| compound | symmetry | method | result |
|---|---|---|---|
| YbPb | P4/mmm | r²SCAN | net magnetic moment 0.00 μB per atom |
| NaLiCu2Te2 | P-4m2 | HSE | formation energy -0.63 eV per atom |